Calculated properties

Calculations on ScZrRu2 (Fm-3m) with PBEsol yield a heat of formation of -0.6 eV per atom.

Calculations on the (11-20) surface of rubidium bismuth fluoride (RbBiF6) (No. 148) (film thickness 15.7 Å) with r2SCAN+SOC yield an E_surf of 0.1 J m-2.

With PET-MAD-S 1.6 (machine-learned potential), we obtain for Cd5SSe3Te (R3m) a volume per atom of 29 Å3/atom.

Calculations on BaSiF6 (No. 225) with r2SCAN+D4 yield an effective mass of electrons of 0.63 m₀.

Calculations on nickel arsenide (Ni2As) (No. 225) with PBEsol yield a near-Fermi-level density of states (DOS, window half-width ≈ 0.2 eV) of 0.870 states/eV per atom and a Fermi-surface average of v_F of 4.322 10⁵ m/s.

With HSE06, we obtain for the (100) surface of barium magnesium silver germanide (BaMgAgGe2) (No. 119) (film thickness 4.5 Å) (remark: doubtful: it includes the strain energy of another functional's geometry) an E_surf of 0.8 J m-2.

With SCAN0, we obtain for InGa2As2Sb (No. 119) a calculated max. energy gap near E_F of 1.256 eV and a calculated energy gap between occupied and unoccupied states of 1.256 eV.

In the lab, MnN (θ, tetragonally distorted rocksalt, I4/mmm) shows an ordered moment of 3.3 μB (for Mn, 298 K, neutron powder diffraction). Calculations on rock-salt MnN with r2SCAN (remark: not the ground state) yield a near-Fermi-level density of states (DOS, window half-width ≈ 0.4 eV) of 0.393 states/eV per atom, a spin polarization near E_F of 42.83 % and a largest single-site spin moment (m_max) of 3.471 μ_B.